## triclinic KLi4NbO5 in P-1, Nb(Li) center, 2i site at (0.39, 0.66, 0.11), under the growth conditions most favorable for the defect
r2SCAN with HSE06 band edges results
remark: further charges may be stable
defect formation energy ΔHD,q (q = -3, EF = EV): 20.02 eV

## rhombohedral HoAl3(BO3)4 in R32, Si(Al) center, Δμ at the growth limit of lowest defect ΔHf
r2SCAN with HSE06 band edges results
formation energy ΔEf with the Fermi level at the center of the bandgap: 0.70 eV

## trigonal Fr2BiF6 in P-3m1
r²SCAN results
basal-plane hole effective mass: 14 mₑ
effective mass of holes in the c direction: 23 mₑ

## BaAuGe2 in Cmcm
r²SCAN results
abs(CQ) for Au: 566 MHz
highest pure quadrupole resonance frequency of gold: 296 MHz